Simulation summary

Crystal	Symmetry	Functional	Remark	Static dielectric constant
GaS<sub>3</sub>Sb	R3c, No. 161	DFT (PBEsol)	doubtful	39.0